ωB97M-V/SMD//B3LYP-D4 run on second intermediate of Ge-O bond cleavage by F⁻ in water, computed on the Ge(OH)3-OGe(OH)3 cluster model of GeO2, 4 further explicit waters, etchant at 1 mol/L, associative path; at this point: adduct finished: Ge-O Wiberg bond order (bond to the leaving group) = 0.44, intrinsic atomic orbital charge on the central Ge = 1.78 e, intrinsic atomic orbital charge on the leaving O = -0.81 e, Ge-F Wiberg bond order (new bond) = 0.50
DD-PBE0 on HSE06 geometries run on monoclinic hafnium oxide (#14), nitrogen interstitial defect next to tantalum incorporated on the hafnium sublattice, charge +1, spin 1/2, about C1 symmetry, nucleus: O with 3 Hf at 2.05 to 2.08 Å, 3.16 Å from the atom with the most spin (remark: this charge is never the stable one) finished: isotropic ¹⁷O hyperfine coupling a = -10.5 MHz, axial ¹⁷O hyperfine coupling b (A∥ = a + 2b) = -6.34 MHz, quadrupole coupling eQVzz/h of ¹⁷O = -1.18 MHz, net spin on the atom (in its Voronoi cell) = 0.035 electrons
LDA run on parallel bilayer of GaSe-type AlS on GaS in AbbA BccB stacking, sites lettered from the bottom, anions in capitals, strained to a common lattice (remark: not checked against measurements) finished: valence band maximum relative to the vacuum above = -6.118 eV, conduction band minimum relative to the vacuum above = -4.426 eV
HSE06 run on an O vacancy near the interface of Al2O3 on As-terminated In0.5Ga0.5As(001), 3.6 Å into the amorphous Al2O3 from interface 2, the lower As-terminated (001) face of In0.5Ga0.5As against Al2O3, at a site bonded to 3 Al (remark: one site in one model; one charge is only metastable; the glass itself may hold the carrier; includes a wider rearrangement of the stack; not converged with the cell's size; a lower structure may be missing; this method missed its lab check; includes rebonding) finished: mass-weighted displacement ΔQ between the charge states (+2/0) = 16.3 amu^½ Å
r2SCAN+rVV10//rev-vdW-DF2 run on *CH3OH → *CH2OH + *H on C6H6*-precovered Mo(321), 1.2 C6H6* nm⁻², 1.67 nm² cell (remark: the same calculation in rev-vdW-DF2 missed its lab check on clean surfaces' barriers) finished: activation barrier from the adsorbed reactant = 0.64 eV, reverse activation barrier from the separately adsorbed products = 1.43 eV
PBEsol on r2SCAN geometries run on interstitial Sr atom in a-SiC:H with 42% H, charge 0, mean over cells' lowest sites (remark: not checked against measurements; the glass is a bond-switching model) finished: solution energy (against bulk Sr) = -0.20 eV, solution energy (against a free Sr atom) = -2.01 eV
PBEsol run on α-cristobalite SiO2(101) with 4.9 single silanols per nm², band of the bend of OH bonded to Hf (mixed with the torsion of OH bonded to Si; one mode per cell) at the reacting site after the step Hf-O-H* + TiCl4 → Hf-O-TiCl3* + HCl (earlier: HfCl4 binds at O-H and loses Cl as HCl, then H2O replaces the grafted group's Cl with OH, releasing HCl (three times)), 1.6 nm² cell (remark: such values missed their lab check in r2SCAN+rVV10; the product may have lower forms) finished: harmonic wavenumber = 486 cm-1
HSE06 run on MgO (magnesium oxide) (#225), fluorine incorporated on the oxygen sublattice next to boron incorporated on the magnesium sublattice, charge +1, spin 1/2, about Cs symmetry, nucleus: B with 3 O at 1.51 to 1.53 Å and 3 Mg at 2.53 to 2.54 Å, part of the defect and with the most spin finished: quadrupole coupling eQVzz/h of ¹¹B = -1.29 MHz, field-gradient asymmetry η = 0.15, net spin on the atom (in its Voronoi cell) = 0.644 electrons, net s spin on the atom (in its PAW sphere) = 0.119 electrons, net p spin on the atom (in its PAW sphere) = 0.267 electrons
HSE06 run on stibnite antimony trisulfide, germanium incorporated on the sulfur sublattice, on the 4c site with 3 Sb neighbours at a mean 2.75 Å (remark: a further charge may be stable) finished: highest stable charge = 4 e, lowest stable charge = -2 e
r2SCAN run on AlSb (aluminum antimonide) (#216), substitutional Sb on the Al site at the Al-core 90° Shockley partial, Burgers vector 1/6⟨112⟩, line along ⟨110⟩, glide plane (111), core structure: glide set, with the double-period reconstruction, one defect per 17.5 Å of line (remark: this method missed its lab check in Si; includes the potential of a charged line, which depends on the cell) finished: binding energy to the dislocation (positive if they attract, Fermi level 0.31 eV above the valence band) = 1.70 eV, binding energy to the dislocation (positive if they attract, Fermi level 0.85 eV above the valence band) = 1.23 eV
r2SCAN on HSE06 geometries run on monoclinic zirconia (#14), hafnium incorporated on the zirconium sublattice next to fluorine incorporated on the oxygen sublattice, charge 0, spin 1/2, on the O site with 3 Zr at a mean 2.09 Å, about C1 symmetry, nucleus: O with 4 Zr at 2.14 to 2.28 Å, 2.21 Å from the atom with the most spin finished: quadrupole coupling eQVzz/h of ¹⁷O = -0.49 MHz, net spin on the atom (in its Voronoi cell) = 0.064 electrons
PBEsol run on non-polar orthorhombic (Pbcn) Hf0.5Zr0.5O2, clamped to the polar phase's (011) plane at +2% biaxial strain, in its own lowest orientation, one quasi-random Hf16Zr16O64 cell (remark: not checked against measurements) finished: energy relative to the polar Pca21 film = 103.3 meV per formula unit
rev-vdW-DF2 run on amorphous InGaZnO4 surface with 6.9 OH groups per nm², band of the Ga-C stretch of CH3 bonded to Ga (one mode per cell) at the reacting site after the step O-GaMe2* + H2O → O-GaMe(OH)* + CH4 (earlier: GaMe3 binds at O-H and loses Me as CH4), 1.2 nm² cell (remark: one small patch, and a learned potential made the glass; the product may have lower forms) finished: mean length of the stretching bonds = 1.946 Å
HSE06 run on zinc-blende GaAs (F-43m), Be on Ga's site next to Se on As's site, in its lowest form at each charge finished: lowest principal value of the elastic dipole (positive if it expands the crystal) (charge 0) = -5.0 eV, middle principal value of the elastic dipole (positive if it expands the crystal) (charge 0) = -5.0 eV, highest principal value of the elastic dipole (positive if it expands the crystal) (charge 0) = -4.7 eV
ωB97M-V//r2SCAN+rVV10 run on EtSH adsorbed on bare tetragonal SrTiO3(001), SrO-ended, coverage 0.83 per nm², reacted: split into C2H5S (on Sr) and H (on O), 1 S-H bond opened (remark: not checked against measurements; the real surface's reconstruction is left out; other products may be lower) finished: reactive adsorption energy from the gas (negative if exothermic) = -1.88 eV
rev-vdW-DF2 run on bare Ge(001) slab with the (2×1) reconstruction, band of the bend of SiH bonded to two Cl and Ge (the lower in wavenumber of 2 such; one mode per cell) at the reacting site after the step SiH2Cl2(g) → SiHCl2* + H* (at the two atoms of one dimer (bare Ge and bare Ge)), 2.6 nm² cell (remark: the product may have lower forms) finished: harmonic wavenumber = 700 cm-1
r2SCAN on r2SCAN+rVV10 geometries run on bare Si0.5Ge0.5(100), with buckled dimers (p(2×2)), C atom (bonded to 3 H and C) of intact adsorbed EtSH, coverage 0.82 per nm² (remark: one random arrangement of the alloy) finished: Bader charge of C (ground state) = 0.01 e, Bader charge of C (with the core hole, counting its charge) = -1.07 e, adsorbate's gain of Bader electrons with the core hole (which overstates the charge transfer) = 0.21
RPBE-D3//r2SCAN+rVV10 run on hydroxylated bixbyite In2O3(111) (3.4 bridging OH per nm²) with adsorbed CO2, coverage 0.56 per nm², intact (remark: not checked against measurements; a bond of the surface opens) finished: adsorption energy (negative if bound) = -0.23 eV
HSE06 on r2SCAN+rVV10 geometries run on Hf0.5Zr0.5O2:Er (Pca2₁, 6.25% cation-site substitution, 1.56% of O sites vacant for charge balance), (111) film at -2% biaxial strain, one quasi-random Hf15Zr15Er2O63 cell, uniform polarization reversal through the tetragonal structure (remark: 4f levels left out) finished: calculated band gap (at the transition state) = 5.28 eV
HSE06 run on 4H-silicon carbide, magnesium incorporated on the silicon sublattice next to arsenic incorporated on the silicon sublattice, 4H polytype, charge 0, spin 1/2, on the quasi-cubic site of Si and the quasi-cubic site of Si, about C1 symmetry, nucleus: Mg with 4 C at 2.06 to 2.17 Å, part of the defect, 2.17 Å from the atom with the most spin (remark: the isotropic part lacks core polarization) finished: isotropic ²⁵Mg hyperfine coupling a = 3.90 MHz, axial ²⁵Mg hyperfine coupling b (A∥ = a + 2b) = -3.47 MHz
HSE06 run on Pb2ZrTiO6 (PZT 50/50) (#160), lithium incorporated on the zirconium sublattice (remark: a further charge may be stable) finished: lowest stable charge = -3 e
RPBE//rev-vdW-DF2 run on reaction MoH2Cp2* → MoHCp2* + H* on Si-terminated Mo5Si3(110) (remark: this method puts whole depositions too far uphill) finished: reaction energy (each species adsorbed separately) = -0.79 eV
r2SCAN+rVV10//rev-vdW-DF2 run on dissociation of SiH2I2* into SiH2I* and I* on the Si-terminated (112) surface of tetragonal WSi2 precovered with 14.5 Si/nm², 1.24 nm² cell (remark: the same calculation in rev-vdW-DF2 missed its lab check on clean surfaces' barriers; the barrier may be far too high, as the path may not begin at the reactant's lowest pose; the search may have missed a lower arrangement of the layer) finished: energy of the transition state relative to the gas-phase reactant = -0.45 eV, energy of the transition state less that on the clean surface, both relative to the gas = -0.02 eV
HSE06 (partly with r2SCAN force constants) + T-matrix and Boltzmann transport run on β-silicon nitride, vanadium incorporated on the silicon sublattice, charge +1, no free-carrier scattering, averaged over directions (remark: the same calculation in r2SCAN missed its lab check on dopants that give free carriers; the defect's scattering is probably a little low; this method makes the pure crystal's conductivity far too high; a defect's relative effect may be much too large) finished: threshold defect concentration (lowering the lattice thermal conductivity at 300 K by 10%) = 1.3e+19 cm⁻³, threshold defect concentration (lowering the lattice thermal conductivity at 300 K by 50%) = 1.9e+20 cm⁻³
r2SCAN with a full core hole run on amorphous Ga-Zn-O with Ga:Zn = 2:1, O atom (neighbours Ga at 1.86 Å (which has 4 O), Ga at 1.88 Å (4 O), Zn at 1.95 Å (4 O); 2.94 Å from the defect) at an O vacancy (charge +2; the missing O was bonded to 2 Ga and 1 Zn; nearest metals Ga at 2.3 Å, Ga at 2.5 Å, Ga at 2.6 Å, Zn at 3.1 Å and Ga at 3.4 Å), 1 eV broadening, energy scale calibrated to ZnO's measured peak (remark: not checked against measurements; a learned potential made the glass) finished: peak cross-section of the O K-edge absorption (1st of 3 peaks) = 1.01 Mb, peak cross-section of the O K-edge absorption (2nd of 3 peaks) = 0.83 Mb, peak cross-section of the O K-edge absorption (3rd of 3 peaks) = 1.00 Mb
HSE06 on r2SCAN geometries run on amorphous Ga-Zn oxide (Ga:Zn = 5:1), O atom (bonded to 3 Ga; 3.68 Å from the defect) at interstitial H (charge -1; as a hydroxyl; nearest metals Ga at 2.5 Å, Ga at 2.8 Å, Ga at 2.8 Å, Ga at 2.8 Å and Zn at 3.2 Å) (remark: such values missed their lab check; a learned potential made the glass; metals trap two of the electrons) finished: quadrupole coupling C_Q of ¹⁷O = -5.00 MHz
TASK run on (Ga2Al)≡N• dangling bond near the Si3N4/polar Al0.25Ga0.75N interfaces, 1.0 Å into the Al0.25Ga0.75N from interface 2, the N face, (000-1), of Al0.25Ga0.75N against Si3N4 (remark: one site in one model; a metastable level in HSE06; the defect moves or rebonds away from this site; a nearby site is lower; a lower state of another sort isn't counted; involves a charge at which the stack's own anions bond to each other; the same calculation in HSE06 failed its lab check on Si and SiC) finished: transition level above valence band of Al0.25Ga0.75N (+1/0) = 1.32 eV
optB88-vdW//rev-vdW-DF2 run on the reaction Al(N(CH3)2)(acac)* → Al(acac)* + N(CH3)2* on Al/Ru-terminated RuAl(110), acac: acetylacetonate (remark: the same calculation in rev-vdW-DF2 missed its lab check) finished: activation barrier from the adsorbed reactant = 0.90 eV
HSE06 run on wurtzite aluminum nitride (#186), antimony incorporated on the nitrogen sublattice, charge -1, spin 1/2, about Cs symmetry, nucleus: Al with 4 N at 1.86 to 1.90 Å, 4.92 Å from the atom with the most spin, mean of 2 alike finished: net spin on the atom (in its Voronoi cell) = 0.011 electrons, net s spin on the atom (in its PAW sphere) = 0.004 electrons, net p spin on the atom (in its PAW sphere) = 0.003 electrons, net d spin on the atom (in its PAW sphere) = 0.001 electrons
r2SCAN+rVV10 run on wurtzite GaN with 8.33% Mg and 8.33% Hf on the cation sublattice, (0001) film at +2% biaxial strain, one quasi-random Ga40Mg4Hf4N48 cell, lowest unconstrained path found for polarization reversal in 48 formula units (remark: not checked against measurements) finished: switching barrier = 93.7 meV per formula unit
r2SCAN run on amorphous In-Zn-O with In:Zn = 5:1, O atom (bonded to 4 In; 3.58 Å from the defect) at interstitial H (charge +1; as a hydroxyl; nearest metals In at 2.6 Å, In at 2.7 Å, In at 2.8 Å, In at 2.9 Å and In at 3.0 Å) (remark: not checked against measurements; a learned potential made the glass; without the cell's charged background, about 0.2 eV higher per unit of positive charge; with the core hole its sign may differ) finished: initial-state O 1s binding-energy shift (relative to its element's mean in the defect-free film) = 0.21 eV, initial-state O 1s binding-energy shift (relative to the same atom without the defect) = 0.19 eV
HSE06 on r2SCAN geometries run on amorphous form of Ga2O3, O atom (bonded to 3 Ga; 3.49 Å from the defect) at interstitial H (charge -1; as H on metal; nearest metals Ga at 1.5 Å, Ga at 2.6 Å, Ga at 3.4 Å, Ga at 3.4 Å and Ga at 3.5 Å) (remark: such values missed their lab check; a learned potential made the glass; usually not the lowest form at this charge) finished: quadrupole coupling C_Q of ¹⁷O = 5.67 MHz